HCl adsorbed on Si-terminated CoSi2(111) precovered with 8.1 Cl per nm², 1.12 nm² cell | rev-vdW-DF2 (remark: the surface itself rearranges) | d_Cl–H of the adsorbed species 1.29 Å
amorphous SiO2 with 4.1 OH per nm², reaction O-H* + Ru(PhEt)(Et-chd) → O-Ru(PhEt)(Et-chd·H)* (Ru(PhEt)(Et-chd) = (1-ethyl-1,4-cyclohexadiene)(ethylbenzene)ruthenium) at a full inhibitor layer of trimethoxy(propyl)silane (bound by Si(nPr)(OMe)3 + H* → SiC5H13O2* + CH4O; 2.8 per nm²), less one molecule per cell,, 1.45 nm² cell, gas at 10 Pa | transition-state theory on r²SCAN+rVV10 (remark: not checked against measurements; from a constrained structure, not a true saddle; one patch of a glass that a learned potential made; the product can fall back, so it assumes a further step that takes 1 s; the slab has a lower form; with estimated vibrations) | log10(r_net / s⁻¹) per site at 150 °C, competing reactions neglected -18.9 | log10(r_net / s⁻¹) per site at 250 °C, competing reactions neglected -17.4 | log10(r_net / s⁻¹) per site at 350 °C, competing reactions neglected -17.2
amorphous InGaZnO4, O atom (bonded to 2 In and 1 Ga; to 2 In and 2 Ga without the defect; 3.30 Å from the defect) at an O vacancy holding two H (charge 0; as two H on metals; the missing O was bonded to 1 Ga and 3 Zn; nearest metals Zn at 1.7 Å, Zn at 1.9 Å, Zn at 2.5 Å, Ga at 3.1 Å and In at 3.4 Å) | LAK on r²SCAN geometries (remark: such values missed their lab check; a learned potential made the glass) | ¹⁷O quadrupolar coupling constant C_Q 4.22 MHz
gaseous TiS, name: titanium monosulfide | r²SCAN-D4//ωB97X-D3(BJ) (remark: not checked against measurements) | VIE 7.18 eV | adiabatic ionization energy (AIE) 7.19 eV | vertical EA 1.13 eV | AEA 1.19 eV | vertical electron detachment energy of the anion 1.21 eV
clean Ni(111) surface, 0.62 nm² cell | r²SCAN+rVV10 | electronic work function 4.94 eV
alpha-Al2O3 [R-3c], F on O's site next to a vacancy of O, charge 0, spin 1/2, about C1 symmetry, nucleus: O with 4 Al at 1.85 to 2.02 Å, 3.05 Å from the atom with the most spin | HSE06 | smallest-magnitude principal value of the ¹⁷O hyperfine tensor -34.8 MHz | ¹⁷O A-tensor eigenvalue of intermediate magnitude -35.5 MHz | principal component of A(¹⁷O) with the largest absolute value -51.3 MHz | core correction A_1c to the ¹⁷O Fermi-contact hyperfine coupling 3.38 MHz
beta-Ga2O3 [C2/m], C on O's site next to interstitial Ga, charge +1, on the Ga site with 4 O at 1.84 to 1.87 Å and the O site with 3 Ga at 1.84 to 1.94 Å, atom: Ga with 1 C at 1.82 Å, 3 O at 1.87 to 1.94 Å and 1 Ga at 2.52 Å, part of the defect | HSE06 ΔSCF on r²SCAN geometries (remark: such values missed their lab check, which had only other elements) | ΔE_B(Ga 2p) relative to the perfect-crystal Ga site average 0.03 eV
clean anatase TiO2(101), C atom (in C2H6N; bonded to 3 H and N; one of 2 alike) of the adsorbed product of the step Hf(NMe2)4 → Hf(NMe2)3* + NMe2*, coverage 0.86 per nm² | r²SCAN ΔSCF on r²SCAN+rVV10 geometries (remark: its lab check passed, but had no case like this; the product may have lower forms) | C 1s core-level binding energy (CLBE, from the surface's pre-adsorption vacuum level, aligned to one measured peak) 290.50 eV
MgO, sodium substituting for magnesium paired with a missing oxygen atom (Na_{Mg}–V_{O}), in its lowest form at each charge | r2SCAN (remark: not checked against measurements) | relaxation volume ΔV_rel of the 0 charge state 6.0 Å^3
Al-doped ferroelectric orthorhombic HfO2 (Pca2_1, 12.5% of cation sites) with charge-compensating vacancies on 3.12% of the O sites and the dopants successively filling adjacent cation planes perpendicular to the a axis, stress-free, Hf28Al4O62 cell, uniform polarization reversal through the tetragonal structure | r2SCAN (remark: not checked against measurements; the tetragonal structure is distorted) | activation barrier for ferroelectric switching 49.7 meV per formula unit | energy difference between the reversed and initial states at fixed dopant positions 18.8 meV per formula unit | spontaneous polarisation along c, taken as half the switched charge 30.3 μC/cm2
amorphous In-Ga-Zn oxide (In:Ga:Zn = 1:3:6), 10 O atoms (those within 4 Å of the defect) at interstitial H (charge -1; as H on metal; nearest metals Ga at 1.6 Å, Zn at 2.0 Å, Zn at 2.1 Å, Zn at 3.2 Å and Zn at 3.3 Å) | r2SCAN (remark: not checked against measurements; a learned potential made the glass; usually not the lowest form at this charge; without the cell's charged background, about 0.2 eV higher per unit of positive charge) | site-averaged initial-state O 1s CLBE shift relative to the same sites without the defect -0.25 eV
gaseous Nb(NtBu)H, name: (tert-butylimido)hydridoniobium | PBE0-D3(BJ)//ωB97X-D3(BJ) (remark: not checked against measurements) | VIE 6.66 eV | adiabatic ionization energy (AIE) 6.57 eV | vertical EA 0.59 eV
cubic IrAl [Pm-3m], anti-site disordering, long-range order parameter 0.75, where 1 is ordered and 0 random | r²SCAN on PBEsol geometries (remark: a cell changed shape, which a film might not allow) | approximate relative contribution of iridium to the PDOS at E_F 97 % | approximate relative contribution of aluminum to the PDOS at E_F 3 %
clean Ge(001)-(2×1) apart from the reaction site, reaction BCl2* → BCl* + Cl* (decomposition of an adsorbed fragment; the group's Cl moves to a surface Ge atom that is two bonds from its site, and its B atom bonds to a surface Ge atom that is two bonds from its site) at the two atoms of one dimer (Ge-BCl2 and Ge-Cl), 2.56 nm² cell | r²SCAN+rVV10 | zero-point vibrational energy correction to the barrier height -0.03 eV | ZPE(final state) − ZPE(initial state) -0.03 eV
the gas-phase reaction WOCl4 → WOCl3 + Cl | a collision-limit estimate on CCSD(T)//PBE0-D3(BJ) with Lindemann falloff (remark: not checked against measurements) | log10 of an upper bound on the rate constant in s⁻¹ at 300 °C, in 100 Pa of N2 -7.8
H adsorbed on clean Cu(111), coverage 9.1 nm⁻², 0.66 nm² cell | r²SCAN+rVV10 (remark: from a provisional projection) | mean ICOHP of the intact Cu–Cu back bonds before modification, for surface Cu bonded to 2 H of the added atoms -0.86 eV | mean ICOHP per intact Cu–Cu back bond in the modified surface, surface Cu carrying 2 added H -0.73 eV
Ti interstitial within a freestanding 2H-MoSe2 monolayer | rev-vdW-DF2 (remark: the same atoms are lower as another defect; not checked against measurements) | binding energy of the free neutral atom to the sheet (positive if bound) 2.87 eV
the reaction MoOF* → MoF* + O* on Mo(321) | non-spin-polarized r²SCAN+rVV10//rev-vdW-DF2 (remark: the same calculation in rev-vdW-DF2 missed its lab check; these minima needn't be the lowest) | ΔE‡_fwd relative to the local minimum adjoining the TS on the reactant side 0.236 eV | reverse barrier from the local minimum just after the transition state 0.623 eV
(001)Si/HfO2 structure, Si dangling bond (backed by two Si and one O) (charge +1; 1.1 Å into the Si from the interface; nearest its centre are Si at 0.0 Å, O at 1.6 Å and Si at 2.3 Å) in a stack | PBEsol on HSE06 geometries (remark: atoms' shifts narrowly missed their lab check; one small model of the interface) | defect-induced initial-state ΔE_B(Si 2p) for one atom at a distance of 3.3 Å from the defect center 0.40 eV | initial-state ΔBE(Si 2p) due to the defect (avg. of 2 atoms, 3.7 Å from defect center) 0.26 eV | defect-induced initial-state ΔE_B(Si 2p) for one atom at a distance of 3.8 Å from the defect center 0.25 eV | defect-induced initial-state ΔE_B(O 1s) for one atom at a distance of 3.9 Å from the defect center 0.16 eV | initial-state ΔBE(Si 2p) due to the defect (avg. of 2 atoms, 4.0 Å from defect center) 0.21 eV | initial-state ΔBE(Si 2p) due to the defect (single atom, lower ΔBE of 2 site types 4.1 Å from defect center) 0.00 eV
β-Si3N4(0001) with 6.0 NH2/nm² and 6.0 NH/nm², band of the symmetric C-H stretch of CH3 bonded to C (3 modes per cell) at the reacting site after the step N-H* + Hf(NEtMe)4 → N-Hf(NEtMe)3* + HNEtMe, 1.5 nm² cell | r²SCAN+rVV10 (remark: such values missed their lab check in r2SCAN+rVV10; the product may have lower forms) | lowest harmonic normal-mode frequency within the band 3003 cm^-1 | upper end of the band's harmonic frequency range 3011 cm^-1 | harmonic wavenumber for polarization perpendicular to the surface 3011 cm^-1 | ω_harm (E ∥ surface) 3006 cm^-1
clean Ru(0001) surface, (cyclopentadienyl)tris(dimethylamido)hafnium adsorbed on a full inhibitor layer of methanesulfonic acid (bound by MeSO3H → CH3SO3* + ½ H2; 5.7 per nm²), 1.57 nm² cell, gas at 10 Pa | transition-state theory on r²SCAN+rVV10 (remark: not checked against measurements; with estimated vibrations) | log10 of the equilibrium fractional coverage by the intact molecule at 250 °C, ignoring reactions -8.7
HO2⁻-induced Ga–O scission in Ga(OH)2(H2O)-OGa(OH)2(H2O) (a cluster mimicking Ga2O3) in aqueous medium via a pathway that preserves the reagent's O–O bond, 3 further explicit waters, etchant at 1 mol/L, a path on which the metal first binds the new group | B3LYP-D4/C-PCM (remark: this method missed its lab check; the metal has fewer neighbors than in many solids, so may react far more easily than its film; the metal may hold too few waters; ωB97M-V's barriers on metals are below measured ones; forms with a further bridge, which can be much lower, were left out) | Gibbs free energy increase at 25 °C between the two points that define the ωB97M-V barrier 46.8 kJ/mol
neutral Ag atom interacting with a neutral Ta atom in vacuum, lowest electronic state found, spin-unrestricted | scalar-relativistic CCSD(T) (remark: unlike r2SCAN's) | number of spin-up minus spin-down electrons with the atoms 0.7 Å apart 4
gas-phase reaction SnCl4(PH3) → SnCl4 + PH3 | r²SCAN-D4//PBE0-D3(BJ) (remark: not checked against measurements) | ΔH_diss(298 K) of the bond 13.6 kJ/mol
nitrogen-on-oxygen substitutional defect in amorphous indium-gallium-zinc oxide (In:Ga:Zn molar ratio of 3:1:1), at an O site originally bonded to In at 2.10 Å, In at 2.18 Å, In at 2.23 Å, In at 2.40 Å | DD-PBE0 (remark: a learned potential made the glass; not checked against measurements, and a related check on crystals missed; one site in one model) | (+/-) thermodynamic transition level below the conduction band edge 1.45 eV | (+/-) thermodynamic transition level above the valence band edge 1.63 eV
Al(CH3)ClI(ads) → Al(CH3)I(ads) + Cl(ads) on Al-terminated θ-phase CuAl2(001) | r²SCAN+rVV10//rev-vdW-DF2 (remark: this method puts whole depositions too far uphill) | reaction energy at infinite separation of the adsorbed species 0.13 eV
P42/nmc HfO2 containing 3.12 cation% Y, 3.12 cation% Gd and compensating vacancies on 1.56% of O sites, stress-free, one quasi-random Hf30YGdO63 cell | LDA (remark: the same calculation in r2SCAN+rVV10 missed its lab check) | energy above the polar orthorhombic phase (Pca2_1) 26.1 meV per formula unit
second transition state in the aqueous cleavage of the Si-N bond of Si(NH2)2(OH)-NHSiH3 (a cluster model of silicon nitride) by H3PO4 with H3O⁺, 3 further explicit waters, etchant at 1 mol/L, its parts already together, associative path; at this point: H transfer | ωB97M-V/SMD//B3LYP-D4 | Si-N WBO (bond to leaving group) 0.63 | partial charge on the central Si from IAO population analysis 1.82 e | IAO charge on the leaving N -1.06 e
complexation equilibrium [TiF4(H2O)2]⁻(aq) + F⁻(aq) ⇌ [TiF5(H2O)]²⁻(aq) + H2O | LC-ωPBE-D3(BJ)/SMD//B3LYP-D4 with no outer waters (remark: the same calculation in ωB97M-V/SMD missed its lab check; the method's mean absolute error on like measurements is 8.8 log units) | log₁₀ K_bind (25 °C) 8.5
diamond (C), tin at a substitutional site (Sn_{C}), neutral, 1e20 defects/cm³ | PBEsol (partly with r²SCAN force constants) + T-matrix and Boltzmann transport (remark: the same calculation in r2SCAN missed its lab check; from a small supercell, whose images affect the defect strongly) | LTC at room temperature with the defect modelled solely by its mass difference ΔM 528 W/m·K | lattice thermal conductivity κ_L at room temperature including only the force-constant perturbation of the defect 911 W/m·K
the gas-phase dissociative electron attachment e⁻ + Rh(NH2)(chd) → Rh(NH2)⁻ + chd, chd: 1,3-cyclohexadiene | r²SCAN-D4//ωB97X-D3(BJ) (remark: not checked against measurements) | thermochemical threshold at 0 K 2.40 eV
reactant complex (RC) of Al(CH3)3(g) + Si(OH)(OSiH3)3(g) → Al(OSi(OSiH3)3)(CH3)2(g) + CH4(g), singlet; second reactant: a molecular model of a lone silanol; surface modeled: silica | ωB97M-V//ωB97X-D3(BJ) (remark: not checked against measurements) | relative enthalpy at 298 K (vs. separated reactants) -75.3 kJ/mol